First-principles data

crystal; symmetry; functional; result
Cs2W(O2)4; P21/c; DFT-r2SCAN; "energy above hull (E_hull) 268 meV atom⁻¹; cohesive energy 4.17 eV per atom; ρ_calc 4.79 g cm⁻³; E_form (SOC) -1.249 eV per atom"
K2NbCl4F2; C2/m; r²SCAN+rVV10; "conduction-band effective mass along b 6.8 m0; electron effective mass me* along the a direction 9.9 m0"